Within r2SCAN, cubic CsY(SO3)2 (Pa-3) is found to have an ion-clamped dielectric constant of 3.03, a lowest optical phonon frequency at Γ of 41 cm-1 and a highest Γ-point phonon frequency including LO–TO splitting of 1036 cm-1.
AgFeS2 (I-42d) was studied in r2SCAN, where its ρ equals 4.55 g/cm3, its E_hull (compound itself excluded from the hull) equals -30 meV/atom and its cohesion energy equals 3.80 eV atom⁻¹. When it is measured, the density is 4.53 g/cm³ (chalcopyrite).
Within r²SCAN+rVV10, monoclinic FeGa4As4Se (Cm) is found to have a formation energy from the elements of -0.37 eV atom⁻¹.
trigonal Ra2SrCl6 (P-3m1) was studied in PBE0, where its Eg (PBE0) equals 7.06 eV.
Within r²SCAN+rVV10, KCaI3 (R-3c) is found to have a computed minimum direct energy gap of 4.22 eV.
Within r2SCAN, MgB2H6 (R-3) is found to have a total magnetic moment per atom of 0.00 μB per atom.
trigonal Sr3Y5As4 (P-3m1) was studied in a learned potential, which relaxed it where DFT didn't, where its MLIP-optimized volume equals 32.37 Å³ per atom, its MLIP formation energy of the MLIP-relaxed structure equals -1.116 eV atom⁻¹ and its MLIP E_hull (MLIP-relaxed structure) equals 68 meV/atom.
Na2SrHgSb2 (Pmc21) (temperature: 300) was studied in Boltzmann equation in r²SCAN+rVV10, where its mean κ_lat at room temperature obtained by solving the phonon Boltzmann equation with r2SCAN force constants equals 0.46 W/(m·K), its lowest principal lattice thermal conductivity at room temperature from the phonon Boltzmann equation with r2SCAN force constants equals 0.36 W/(m·K) and its ratio of maximum to minimum directional lattice thermal conductivity at room temperature from the Boltzmann transport equation with the r2SCAN functional equals 1.55.
Within r2SCAN, Zr7B10N2 (P-6m2) is found to have a formation energy from the elements of -1.22 eV atom⁻¹.
rhombohedral Ca3Pd2 (R-3) was studied in r2SCAN, where its V/N equals 25.9 Å³ per atom.
trigonal La3Mg2In (P-3m1) was studied in linear response in r²SCAN, where its λep equals 0.69.
Within the learned potential PET-MAD, at its own relaxed structure and not DFT's, hexagonal MgIr6Zn (P-6m2) is found to have a V0 (MLIP-relaxed structure) of 14.30 Å³ per atom, a ML-potential energy of formation for structures optimised with the same potential of -0.084 eV atom⁻¹ and a ΔE_MLIP vs. competing phases (all phases MLIP-relaxed) of 108 meV/atom.
orthorhombic BiI3 (Pnma) was studied in r²SCAN+D4, where its closest approach in energy of the top valence band to the next lower band around the VBM equals 0.00 eV, its hole effective mass in the lightest direction equals 0.75 m0, its hole effective mass in the heaviest direction equals 48.91 m0, its energy separation between the highest and second-highest valence bands at the VBM k-point equals 0.04 eV and its limited DOS effective mass of electrons equals 1.39 m0.
Within vdW-DF3-opt2, orthorhombic Hg(NH2)Br (Pmma) is found to have a total magnetic moment per atom of 0.00 μB per atom.
Within HSE06 with spin-orbit coupling, cubic Cs3TaTe4 (I-43m) is found to have a difference between the direct and fundamental band gaps (HSE06+SOC) of 0.00 eV and a SOC-induced band gap narrowing (HSE06) of 0.17 eV.
monoclinic SrLaBr5 (P21/m) was studied in r²SCAN+rVV10 (remark: without LO-TO splitting), where its highest phonon wavenumber at q = 0 (without LO–TO splitting) equals 189 cm-1.